{"formula": "Ga7Se10 (gallium selenide)", "sg": "R32", "case": "(10-10)-oriented surface, slab: large", "xc": "the study of adsorption in HSE06 (starting from r²SCAN's structures)", "CO adsorption energy (HSE06) [eV]": -0.44}